(010) Ga₃PAs₂ surface [Imm2], film 18.0 angstroms in thickness; PBE; average nearest-neighbor distance 2.416 Å; film thickness measured between the outermost atomic centers 16.49 Å; minimum atomic pair distance r_min 2.357 Å
(010) AlBa₂Sb surface [Amm2], film 5.2 angstroms in thickness; PBE; average nearest-neighbor distance 3.071 Å; film thickness measured between the outermost atomic centers 3.275 Å; minimum atomic pair distance r_min 2.790 Å
ZrS, (10-10) film, thickness ≈ 12 Å, Se substituted for the outermost S; PBEsol; average nearest-neighbor distance 2.574 Å; thickness excluding van der Waals radii 11.16 Å; minimum distance d_min from a substitution site to any atom in the rest of the slab 2.716 Å
Sb₃GaSeS₃Te₂, sheet; PBEsol; average nearest-neighbor distance 2.649 Å; thickness excluding van der Waals radii 6.458 Å; lattice parameter along the a axis 3.919 Å; unit cell dimension b 7.058 Å; mean nearest-neighbour (NN) distance of selenium for a coordination number of 3 2.702 Å; mean nearest-neighbour (NN) distance of sulfur for a coordination number of 3 2.684 Å
(100) NbVO₄ surface [I4̄m2], film 5.8 angstroms in thickness; PBEsol; average nearest-neighbor distance 1.882 Å; film thickness measured between the outermost atomic centers 4.912 Å; minimum atomic pair distance r_min 1.748 Å
alpha-NaS [P-62m], (10-10) surface, 4.4 Å film; PBE; average nearest-neighbor distance 2.434 Å; film thickness measured between the outermost atomic centers 2.396 Å; minimum atomic pair distance r_min 2.145 Å
(110) rock-salt ScN surface [Fm3̄m], film 9.5 angstroms in thickness; PBEsol; average nearest-neighbor distance 2.108 Å; film thickness measured between the outermost atomic centers 7.667 Å; minimum atomic pair distance r_min 2.084 Å
(001) AlCoRu surface [Cmcm], film 6.4 angstroms in thickness; PBEsol; average nearest-neighbor distance 2.436 Å; film thickness measured between the outermost atomic centers 4.723 Å; minimum atomic pair distance r_min 2.336 Å
(001) tetragonal rutile VO₂ surface, film 5.6 angstroms in thickness; PBEsol; average nearest-neighbor distance 1.773 Å; film thickness measured between the outermost atomic centers 4.412 Å; minimum atomic pair distance r_min 1.739 Å
orthorhombic MgGeN2 [Pna21], (010) surface, 6.6 Å film; PBEsol; average nearest-neighbor distance 1.860 Å; film thickness measured between the outermost atomic centers 5.321 Å; minimum atomic pair distance r_min 1.749 Å
(112̄0) TaMoW₂N₄ surface [P3m1], film 4.3 angstroms in thickness; PBE; average nearest-neighbor distance 2.078 Å; film thickness measured between the outermost atomic centers 2.804 Å; minimum atomic pair distance r_min 2.031 Å
(100) ordered Ta₀.₅Nb₀.₅Sb surface [Imm2], film 3.7 angstroms in thickness; LDA; average nearest-neighbor distance 2.719 Å; film thickness measured between the outermost atomic centers 4.994 Å; minimum atomic pair distance r_min 2.665 Å
(100) SnPbOF₂ surface [Pmmn], film 8.0 angstroms in thickness; PBEsol; average nearest-neighbor distance 2.231 Å; film thickness measured between the outermost atomic centers 7.332 Å; minimum atomic pair distance r_min 2.101 Å
(110) ordered Sn₀.₅Ge₀.₅O₂ surface [I4₁md], film 7.0 angstroms in thickness; PBE; average nearest-neighbor distance 1.908 Å; film thickness measured between the outermost atomic centers 6.724 Å; minimum atomic pair distance r_min 1.823 Å
(101̄0) α-Zr surface [P6₃/mmc], film 13.8 angstroms in thickness; PBEsol; average nearest-neighbor distance 3.097 Å; film thickness measured between the outermost atomic centers 11.73 Å; minimum atomic pair distance r_min 3.061 Å
(111) cubic ZrCs₂I₆ surface, film 13.3 angstroms in thickness; PBEsol; average nearest-neighbor distance 3.095 Å; film thickness measured between the outermost atomic centers 9.980 Å; minimum atomic pair distance r_min 2.834 Å
Ru2CoAl3 [Cmmm], (100) surface, 8.3 Å film; PBEsol; average nearest-neighbor distance 2.509 Å; film thickness measured between the outermost atomic centers 6.283 Å; minimum atomic pair distance r_min 2.476 Å
InAl2N3 [P3m1], (11-20) surface, 4.9 Å film; PBE; average nearest-neighbor distance 1.882 Å; film thickness measured between the outermost atomic centers 3.716 Å; minimum atomic pair distance r_min 1.798 Å
(110) ordered Ba₀.₅Ca₀.₅ surface [Pm3̄m], film 9.8 angstroms in thickness; PBEsol; average nearest-neighbor distance 3.918 Å; film thickness measured between the outermost atomic centers 6.482 Å; minimum atomic pair distance r_min 3.854 Å
(112̄0) ordered GaP₀.₅As₀.₅ surface [P3m1], film 3.9 angstroms in thickness; PBEsol; average nearest-neighbor distance 2.315 Å; film thickness measured between the outermost atomic centers 2.550 Å; minimum atomic pair distance r_min 2.284 Å
NbVO5 [Cm], (010) surface, 9.3 Å film; PBE; average nearest-neighbor distance 1.744 Å; film thickness measured between the outermost atomic centers 8.507 Å; minimum atomic pair distance r_min 1.595 Å
hexagonal La2O3 [P-3m1], (0001) surface, 6.2 Å film; PBE; average nearest-neighbor distance 2.434 Å; film thickness measured between the outermost atomic centers 4.288 Å; minimum atomic pair distance r_min 2.358 Å
(100) Rh₂LaB₂C surface [I4/mmm], film 5.8 angstroms in thickness; PBEsol; average nearest-neighbor distance 1.910 Å; film thickness measured between the outermost atomic centers 3.963 Å; minimum atomic pair distance r_min 1.465 Å
(001) NbTa₂C₃ surface [Immm], film 18.9 angstroms in thickness; PBEsol; average nearest-neighbor distance 2.186 Å; film thickness measured between the outermost atomic centers 17.34 Å; minimum atomic pair distance r_min 2.080 Å